Simulation summary

At the DFT (r2SCAN) level, a C_Al center in zincblende AlP (space group F-43m, #216) (in the q = +1 charge state) shows a displacement of C from the lattice site of 0.00 Å.